Calculated properties

compound	symmetry	theory	result
ScHfNi$_{2}$Sb$_{2}$	I-42d	r2SCAN	lightness (L*) 72; CIELAB a* -2; CIELAB b* -1; CIELAB chroma C* 3
Ba$_{6}$Sc$_{2}$Ga$_{4}$O$_{15}$	P2/c	r2SCAN	occupation n_4p per Ga atom 0.8; barycentre of the filled part of the Ga 4p band referenced to the valence band edge E$_{v}$ -2.66 eV; occupation n_2p per O atom 5.2; barycentre of the filled part of the O 2p band referenced to the valence band edge E$_{v}$ -1.41 eV